Calculated properties

Task: estimate the r2SCAN+rVV10 result for Ca$_2$BrClF$_2$ (P4mm) (at 600 K).
Answer: median speed (heat carriers along the worst direction) 1.6 km/s and median lifetime (heat carriers along the worst direction) 2.1 ps

Q: What does r2SCAN+rVV10 give for SnB$_2$O$_3$F$_2$ (P31m) (at 300 K)?
A: The median speed (heat carriers along the best direction) is 2.5 km/s and the median lifetime (heat carriers along the best direction) is 10 ps.

Task: estimate the r²SCAN result for ZnIn$_2$O$_4$ (Pnma) (at 300 K).
Answer: median speed (heat carriers along the worst direction) 1.7 km/s and median lifetime (heat carriers along the worst direction) 13 ps

Task: estimate the r2SCAN+U+rVV10 result for VMoO$_5$ (P4/n) (at 300 K).
Answer: median speed (heat carriers along the best direction) 2.3 km/s and median lifetime (heat carriers along the best direction) 10 ps

Task: estimate the r²SCAN result for CaTaSbO$_6$ (P$\bar{3}$1c) (at 600 K).
Answer: median speed (heat carriers along the worst direction) 1.5 km/s and median lifetime (heat carriers along the worst direction) 6.3 ps

Q: What does r²SCAN give for TlPt$_2$Se$_3$ (P$\bar{3}$m1) (at 300 K)?
A: The median speed (heat carriers along the worst direction) is 0.68 km/s and the median lifetime (heat carriers along the worst direction) is 32 ps.

Q: What does r²SCAN give for SrBi$_2$O$_6$ (P6$_3$/mcm) (at 300 K)?
A: The median speed (heat carriers along the worst direction) is 1.4 km/s and the median lifetime (heat carriers along the worst direction) is 16 ps.

Task: estimate the r2SCAN+rVV10 result for Nb$_2$PtSe$_2$S$_4$ (C2/m) (at 300 K).
Answer: median speed (heat carriers along the worst direction) 1.1 km/s and median lifetime (heat carriers along the worst direction) 76 ps